Calculated properties

We ran DFT-r2SCAN on Be substituting for Ga at the Sb core of a 30° Shockley partial in cubic gallium antimonide (GaSb) (space group F-43m) (Burgers vector 1/6⟨112⟩, line along ⟨110⟩, glide plane (111), core structure: glide set, with its core atoms paired along the line, one defect per 17.3 Å of line) (remark: this method missed its lab check in Si; includes the potential of a charged line, which depends on the cell) and found that its defect–dislocation interaction energy at defect charge q = -1, with attraction counted as positive is 0.18 eV.